Calculated properties

According to B3LYP-D4/C-PCM with 12 explicit outer waters, VO₃Cl²⁻ (aq) (tetrahedrally coordinated, S = 0 state) has a mean length of the V–Cl bonds of 2.276 Å, a V–oxo bond length (avg.) of 1.668 Å, a number of hydrogen bonds accepted from the solute by outer-shell water molecules of 0.00 and a H-bond count with outer waters (solute as acceptor) of 7. According to B3LYP-D4/C-PCM with 12 explicit outer waters, [VOCl₂(OH)(H₂O)₂] (solvent: water) (singlet with an octahedral ligand arrangement) (remark: a species may have a lower form) has a mean length of the V–Cl bonds of 2.357 Å, a V–oxo bond length (avg.) of 1.577 Å, a d_avg(V–OH) of 1.738 Å, an average V–OH₂ bond length of 2.190 Å, a number of hydrogen bonds accepted from the solute by outer-shell water molecules of 5 and a H-bond count with outer waters (solute as acceptor) of 2.